## Ti2Co (space group Cmcm)
r2SCAN results
mean Bader basin volume V_Bader of Ti: 12.4 Å^3
mean Bader basin volume V_Bader of Co: 18.7 Å^3

## Sr3Al3NbSi2O14 (space group P321)
r2SCAN results
mean Bader basin volume V_Bader of Sr: 17.0 Å^3
mean Bader basin volume V_Bader of Al: 3.5 Å^3
mean Bader basin volume V_Bader of Nb: 8.7 Å^3
mean Bader basin volume V_Bader of Si: 2.8 Å^3
mean Bader basin volume V_Bader of O: 15.6 Å^3